{"compound": "a-InGaZnO4 (low density, 5.53 g/cc)", "system": "Ga atom (bonded to 4 O; 3.35 Å from the defect) at an O vacancy holding two H (charge 0; as two H on metals; the missing O was bonded to 1 Ga and 2 Zn; nearest metals Zn at 1.7 Å, Ga at 2.2 Å, Zn at 2.6 Å, Zn at 3.3 Å and Ga at 3.7 Å)", "method": "r²SCAN", "remark": "such values missed their lab check; a learned potential made the glass; includes a lasting rearrangement of the glass", "NQCC C_Q for Ga-71 [MHz]": -13.1, "electric field gradient asymmetry parameter": 0.40}